Hf2TiO6 (P4_2/mnm) | r2SCAN with the gap of HSE06, with independent particles | film's extinction coefficient k at 532 nm 0.00 | film's refractive index n at 532 nm 2.21
SrYTiN3 (C2/c) | r2SCAN with the gap of HSE06, with independent particles | film's extinction coefficient k at 532 nm 0.00 | film's refractive index n at 532 nm 2.69
Th2Ge2NbN7 (P-421m) | r2SCAN with the gap of HSE06, with independent particles | film's extinction coefficient k at 532 nm 0.00 | film's refractive index n at 532 nm 2.60
TiSi3C4 (P3m1) | r2SCAN with the gap of HSE06, with independent particles | film's extinction coefficient k at 532 nm 0.25 | film's refractive index n at 532 nm 3.46
La3Ti2Ge4N11 (P4bm) | r2SCAN with the gap of HSE06, with independent particles | film's extinction coefficient k at 532 nm 0.00 | film's refractive index n at 532 nm 2.50
ordered Al2Se0.5S2.5 (C2) | r2SCAN with the gap of HSE06, with independent particles | film's extinction coefficient k at 532 nm 0.00 | film's refractive index n at 532 nm 2.72
BaCaMgTe3 (Pnma) | r2SCAN with the gap of HSE06, with independent particles | film's extinction coefficient k at 532 nm 0.00 | film's refractive index n at 532 nm 2.66
beta-tellurium(IV) oxide (Pbca) | r2SCAN with the gap of HSE06, with independent particles | film's extinction coefficient k at 532 nm 0.00 | film's refractive index n at 532 nm 2.18
baddeleyite titanium(IV) oxide | r2SCAN with the gap of HSE06, with independent particles | film's extinction coefficient k at 532 nm 0.00 | film's refractive index n at 532 nm 2.58
silicon(IV) selenide (SiSe2) (I-42d) | r2SCAN with the gap of HSE06, with independent particles | film's extinction coefficient k at 532 nm 0.00 | film's refractive index n at 532 nm 2.60